r2SCAN+rVV10 predicts that K2InSb (Pbcm) has a minimum In–In interatomic distance of 2.96 Å, a nearest-neighbour bond length d(In–Sb) of 2.97 Å and a nearest-neighbour bond length d(K–Sb) of 3.55 Å.

r2SCAN+rVV10 gives CoK4P2S8 (P-1) a nearest-neighbour bond length d(P–S) of 2.01 Å, a nearest-neighbour bond length d(Co–S) of 2.23 Å and a nearest-neighbour bond length d(K–S) of 3.09 Å.

DFT (r2SCAN) gives HfMo2 (P63/mmc) a minimum Mo–Mo interatomic distance of 2.63 Å and a nearest-neighbour bond length d(Hf–Mo) of 3.09 Å.

DFT (r2SCAN) predicts that MgPuS2 (P-3m1) has a nearest-neighbour bond length d(Mg–S) of 2.61 Å and a nearest-neighbour bond length d(Pu–S) of 2.78 Å.

DFT (r2SCAN) predicts that Tb (R-3m) has a minimum Tb–Tb interatomic distance of 3.55 Å.

DFT (r2SCAN) predicts that AgCeGe (P63mc) has a nearest-neighbour bond length d(Ag–Ge) of 2.66 Å and a nearest-neighbour bond length d(Ce–Ge) of 3.10 Å.

DFT (r2SCAN) predicts that HPRbS3 (C2/m) has a nearest-neighbour bond length d(H–S) of 1.64 Å, a nearest-neighbour bond length d(P–S) of 1.98 Å and a nearest-neighbour bond length d(Rb–S) of 3.52 Å.

r2SCAN+rVV10 gives AsBr4Tl (C2/c) a nearest-neighbour bond length d(As–Br) of 2.41 Å and a nearest-neighbour bond length d(Tl–Br) of 3.26 Å.

DFT (r2SCAN) predicts that Ir9PtV2 (P4/mmm) has a nearest-neighbour bond length d(V–Ir) of 2.63 Å, a minimum Ir–Ir interatomic distance of 2.67 Å and a nearest-neighbour bond length d(Ir–Pt) of 2.71 Å.

r2SCAN+rVV10 predicts that Ba5Ga2Bi5 (C2/m) has a nearest-neighbour bond length d(Ga–Bi) of 2.77 Å, a minimum Bi–Bi interatomic distance of 3.28 Å, a nearest-neighbour bond length d(Ba–Ga) of 3.29 Å and a nearest-neighbour bond length d(Ba–Bi) of 3.50 Å.

DFT (r2SCAN) predicts that LaSc2Zn9 (R-3m) has a minimum Zn–Zn interatomic distance of 2.57 Å, a nearest-neighbour bond length d(Sc–Zn) of 2.99 Å and a nearest-neighbour bond length d(La–Zn) of 3.07 Å.

DFT (r2SCAN) predicts that As3Ge2SeY6 (C2/m) has a nearest-neighbour bond length d(Y–As) of 2.87 Å, a nearest-neighbour bond length d(Y–Ge) of 2.89 Å and a nearest-neighbour bond length d(Y–Se) of 2.96 Å.

r2SCAN+rVV10 predicts that AgPtSb6 (C2/m) has a nearest-neighbour bond length d(Pt–Sb) of 2.68 Å and a nearest-neighbour bond length d(Ag–Sb) of 2.79 Å.

DFT (r2SCAN) predicts that Cu2Sc3Zn4 (C2/m) has a minimum Zn–Zn interatomic distance of 2.46 Å, a nearest-neighbour bond length d(Cu–Zn) of 2.47 Å, a nearest-neighbour bond length d(Sc–Zn) of 2.81 Å and a nearest-neighbour bond length d(Sc–Cu) of 2.82 Å.

DFT (r2SCAN) gives Ni2PdY2 (Immm) a minimum Ni–Ni interatomic distance of 2.32 Å, a nearest-neighbour bond length d(Ni–Pd) of 2.66 Å and a nearest-neighbour bond length d(Y–Ni) of 2.81 Å.

DFT (r2SCAN) gives ordered PtSe0.25S0.75 (P-4m2) a nearest-neighbour bond length d(Pt–S) of 2.33 Å and a nearest-neighbour bond length d(Pt–Se) of 2.42 Å.

DFT (r2SCAN) gives CP3Sc8Se3 (R-3m) a nearest-neighbour bond length d(Sc–C) of 2.34 Å, a nearest-neighbour bond length d(Sc–P) of 2.56 Å and a nearest-neighbour bond length d(Sc–Se) of 2.75 Å.

DFT (r2SCAN) gives Ni6ZnZr2 (C2/m) a nearest-neighbour bond length d(Ni–Zn) of 2.35 Å, a minimum Ni–Ni interatomic distance of 2.37 Å and a nearest-neighbour bond length d(Zr–Ni) of 2.72 Å.

r2SCAN+rVV10 gives CaC8O4F4·4H2O (P21/m) a nearest-neighbour bond length d(H–O) of 0.97 Å, a nearest-neighbour bond length d(C–O) of 1.24 Å, a nearest-neighbour bond length d(C–F) of 1.34 Å, a minimum C–C interatomic distance of 1.39 Å and a nearest-neighbour bond length d(Ca–O) of 2.40 Å.

DFT (r2SCAN) predicts that Ge6Mn7Y4 (Im-3m) has a nearest-neighbour bond length d(Mn–Ge) of 2.66 Å and a nearest-neighbour bond length d(Y–Mn) of 3.02 Å.

DFT (r2SCAN) gives Ag3Au5Sr4 (Pm) a nearest-neighbour bond length d(Ag–Au) of 2.77 Å, a minimum Au–Au interatomic distance of 2.81 Å and a nearest-neighbour bond length d(Sr–Au) of 3.24 Å.

r2SCAN+rVV10 predicts that C18H12CuIN6S2 (P-1) has a nearest-neighbour bond length d(C–H) of 1.08 Å, a nearest-neighbour bond length d(C–N) of 1.32 Å, a minimum C–C interatomic distance of 1.38 Å, a nearest-neighbour bond length d(C–S) of 1.77 Å, a nearest-neighbour bond length d(Cu–N) of 1.99 Å and a nearest-neighbour bond length d(Cu–I) of 2.65 Å.

DFT (r2SCAN) predicts that EuNaO7P2 (P21/c) has a nearest-neighbour bond length d(P–O) of 1.50 Å, a nearest-neighbour bond length d(Na–O) of 2.22 Å and a nearest-neighbour bond length d(Eu–O) of 2.34 Å.

r2SCAN+rVV10 predicts that zinc monoantimonide (ZnSb) (P21/c) has a nearest-neighbour bond length d(Zn–Sb) of 2.62 Å.